DFT results

Compound	Symmetry	Case	Functional	Remark	Atomic volume [Å^3/atom]
Ca5In4Sn	P4/mmm	-	DFT-r2SCAN	-	28.3
MgNb2Pt4Zn	R-3m	-	PET-OMat-S (machine-learned potential)	-	16.5
Ga2Sn4BiAs	Aem2	+3.6% biaxial strain in the (001) plane	DFT-r2SCAN	-	32.6
La4Bi3Te	P2/c	+1% biaxial strain in the (100) plane	DFT-r2SCAN	-	36.6
Mn3Co4	I4/mmm	-	DFT-PBEsol	-	11.0
Li3AgCl4	R3m	-	DFT-HSE06	-	22.2
AlSF	Amm2	-	SevenNet-l3i5+D3(BJ) (machine-learned potential)	-	17.5
Cs2YbBrCl3	Cmme	-	DFT-PBEsol	-	35.6
RuTi2O6	P312	-0.75% biaxial strain in the (0001) plane	DFT-PBEsol	-	10.1
Mg4Zn3CdSe8	C2	-	MACE-MPA-0 (machine-learned potential)	-	26.2
BaNb3O8	P2_1/m	-	SevenNet-0 (machine-learned potential)	-	15.9
ordered Ga0.4Sc0.6N	C2/m	+2% biaxial strain in the (010) plane	DFT-r2SCAN	-	11.0
Ga6Te2Se3S	P3m1	-	rev-vdW-DF2	-	26.2
Pb7STe6	R-3m	at 4 GPa	DFT-PBEsol	-	29.9
C2ZnN2Se2	C2/m	at 0.5 GPa	DFT (LDA)	-	17.1
MnRu5Si4	P4/mmm	-	PET-OMat-S (machine-learned potential)	not the ground state	12.8